compound  system  functional  remark  result
(101) face of alpha-cristobalite SiO<sub>2</sub> carrying 4.9 hydroxyls per square nanometre as single silanols  I atom (in a molecule with no bond to the surface; bonded to 5 F) of intact adsorbed IF5, coverage 0.61 per nm²  r2SCAN on r2SCAN+rVV10 geometries  -  atoms-in-molecules (AIM) charge on I in the ground state 3.07 e; final-state partial charge on I from Bader analysis, including the charge of the core hole 2.92 e; increase in the adsorbate's Bader electron population with the core hole (an overestimate of the charge transfer) 0.18
bare (001)-oriented monoclinic HfO<sub>2</sub> surface  ordered monolayer of the carboxylic acid C7H5F9O2 (R-COOH → RCOO* + H*, R = 1H,1H,2H,2H-perfluorohexyl, H* on a surface anion), 1.9 molecules per nm², 1 per cell  optB88-vdW on rev-vdW-DF2 geometries  this kind of calculation missed its lab check; such changes were mostly too negative; the surface may rebuild to a lower form; includes a rearrangement of the surface  work function change upon coating (vacuum level shift, no band bending) -0.24 eV